{"compound": "Mo₃Ga₄", "space_group": "Immm", "method": "PBEsol", "D_calc [g/cc]": 9.080, "average nearest-neighbor distance [Å]": 2.553, "length of lattice vector a [Å]": 2.686, "cell length b [Å]": 4.418, "cell length c [Å]": 17.47, "average distance from the Mo site to the atoms in its nearest-neighbour shell [Å]": 2.782}